1. tetragonal LuPb2NbO6 (P4/mmm, No. 123): revPBE theoretical minimum vertical band gap 0.629 eV